BS2 (Cm) / HSE / calculated minimum direct band gap 3.36 eV
O4PaTl (R-3m) / HSE / calculated minimum direct band gap 3.44 eV
Br4GaRb (Pnma) / HSE / calculated minimum direct band gap 4.68 eV
Ba3O7Ti2 (Fmm2) / HSE / calculated minimum direct band gap 4.04 eV
Br4KNa2Rb (R-3m) / HSE / calculated minimum direct band gap 5.43 eV
In2O2(CN2) (P-3m1) / HSE / calculated minimum direct band gap 3.41 eV
Cs2I6Po (Fm-3m) / HSE / calculated minimum direct band gap 2.48 eV
Cl3H2K (Imm2) / HSE / calculated minimum direct band gap 7.08 eV
F6HN (I-4m2) / HSE / calculated minimum direct band gap 5.69 eV
F6GeTl2 (R3) / HSE / calculated minimum direct band gap 6.04 eV
InS2Y (P-3m1) / HSE / calculated minimum direct band gap 2.24 eV
TlGeBr3 (R-3) / HSE / calculated minimum direct band gap 4.07 eV